Simulation summary

| crystal | theory | remark | GB energy [J/m2] |
|---|---|---|---|
| Σ3 [1-10] (55-7)/(-1-13) asymmetrical tilt grain boundary in diamond-structure silicon | DFT (PBEsol) | not checked against measurements; a lower structure may exist; the boundary was relaxed in a higher electronic state | 0.565 |